Simulation summary

HfSi (hafnium monosilicide) in P63/mmc | DFT-LDA | ΔH_f -0.13 eV per atom; vs measured: HfSi (Pnma): formation enthalpy -34 kcal/mol (298 K, listed as formation energy)
magnesium mercury telluride (Mg3HgTe4) in P-43m | MACE-MPA-0 (machine-learned potential) | ΔH_f -0.71 eV per atom
CdHgSSe in R3m | DFT-LDA (remark: doubtful: it includes the strain energy of another functional's geometry) | ΔH_f -0.38 eV per atom
K2V2Br5Cl in Amm2 | r2SCAN meta-GGA (remark: not the ground state) | ΔH_f -1.70 eV per atom
barium strontium hafnium oxide (Ba2SrHf3O9) in P-3m1 | AM05 (remark: doubtful: it includes the strain energy of another functional's geometry) | ΔH_f -3.34 eV per atom
palladium nickel silicide (PdNiSi2) in Pmm2 | HSE06 hybrid DFT (remark: doubtful: it includes the strain energy of another functional's geometry) | ΔH_f -0.51 eV per atom
MgCd2BiClI2 in Pm | r2SCAN+SOC | ΔH_f -0.78 eV per atom
RuNi8 intermetallic in I4/mmm | DFT (PBEsol) | ΔH_f 0.05 eV per atom
BiGeRb2SbSn in Cm | HSE06 hybrid DFT | ΔH_f -0.27 eV per atom
Li2CdI4 in Cmmm | r2SCAN+D3(BJ) | ΔH_f -1.31 eV per atom
AuAl in P63/mmc | r2SCAN meta-GGA | ΔH_f -0.33 eV per atom; vs measured: AuAl (phase not stated): formation enthalpy -77.4 kJ/mol (assumed ordered)
indium titanium fluoride (In2TiF6) in C2/m | optB88-vdW (remark: doubtful: it relaxed to a cell whose proportions differ from the given one's by over 8%) | ΔH_f -2.97 eV per atom